DFT results

transition-state theory on HSE06-D3(BJ)//r2SCAN+rVV10 (no better than guessing on published processes) run on OH-terminated amorphous MoO3 (4.1 groups/nm², a model for natively oxidized Mo) relative to OH-terminated amorphous SiO2 (4.1 groups/nm²), initial uptake of bis(2,4-dimethylpentadienyl)ruthenium with no inhibitor, precursor at 10 Pa (remark: r2SCAN+rVV10 missed its lab check on sticking probabilities; first steps on ideal surfaces, not a film's selectivity; one patch of a glass that a learned potential made; the limits are for a further step that takes 1 s or no time; the slab has a lower form; this approach missed its lab check on selectivity; uptake on SiO2 is rough; uptake on oxidised Mo is rough) finished: lower limit of log10 of the uptake rate on oxidised Mo over that on SiO2 (150 °C) = -14.1, upper limit of log10 of the uptake rate on oxidised Mo over that on SiO2 (150 °C) = -5.1